Calculated properties

MgFe2P2 [I4/mmm]
functional: r2SCAN
total magnetic moment per atom: 0.00 μ_B/atom

KPt3O6 [Cmmm]
functional: r2SCAN
remark: the magnetic order is undecided
total magnetic moment per atom: 0.06 μ_B/atom

CaBiO2Br [Cmcm]
functional: r2SCAN+rVV10
total magnetic moment per atom: 0.00 μ_B/atom

hexagonal CaCo₄B [P6/mmm, hexagonal]
functional: r2SCAN
total magnetic moment per atom: 0.00 μ_B/atom

RaAg2S2 [I41/amd]
functional: r2SCAN+rVV10
total magnetic moment per atom: 0.00 μ_B/atom

orthorhombic Cs₂EuMg₂Te₄ [Ima2, orthorhombic]
functional: PBE
total magnetic moment per atom: 0.78 μ_B/atom

tetragonal Cs₂RbI₃ [P4/mmm, tetragonal]
functional: HSEsol
total magnetic moment per atom: 0.00 μ_B/atom

KPt3P [P4/nmm]
functional: r2SCAN
total magnetic moment per atom: 0.00 μ_B/atom

monoclinic RbLiMnO₂ [C2/m, monoclinic]
functional: r2SCAN
total magnetic moment per atom: 0.00 μ_B/atom

NaIF6 [R-3]
functional: HSE06
total magnetic moment per atom: 0.00 μ_B/atom

beta1-NiZn [P4/mmm, tetragonal]
functional: r2SCAN
total magnetic moment per atom: 0.00 μ_B/atom

orthorhombic LuAuGe [Pnma, orthorhombic]
functional: r2SCAN
total magnetic moment per atom: 0.00 μ_B/atom